Simulation summary

Crystal  Space group  System  Method  E_surf [J/m2]
(1 1 1)-oriented Ti6CSb2 surface  Fm-3m, #225  d_slab = 9.6 Å  r²SCAN  1.43